Computed values

non-crystalline GeSe, reaction Ge-Ge + HCl → Ge-Cl + H-Ge of one molecule with one Ge-Ge bond, selected Ge–Ge bond, r = 2.58 Å, low TS energy, attacked Ge bound to 3 Se and 1 Ge, leaving Ge bound to 1 Se and 2 Ge at 93° and 97° to the bond | rev-vdW-DF2 on r2SCAN+rVV10 geometries (remark: barely checked against measurements; a learned potential made the glass; probably about 0.2 eV too low, to judge by coupled cluster on molecules; the attacked bond doesn't fully break) | TS energy (relative to the isolated molecule and bare glass) 0.87 eV | energy barrier relative to the most stable pre-reaction complex at the bond 0.65 eV